Compound & System & Theory & Remark & Electrostatic potential step Δφ at a 2D electron density of 3×10¹³ cm⁻² [mV] \\
\hline
van der Waals bilayer of WSSe in AbA BcB registry with the Se sides of its two Se-W-S layers facing each other & bottom-up stacking notation, uppercase anions, clamped-ion calculation with symmetric dual-gate doping and 300 K carriers, vacuum potentials extrapolated to the plane halfway between the outermost atoms and taken as top minus bottom & LDA & the same calculation in r2SCAN+rVV10 missed its lab check & -22.6 \\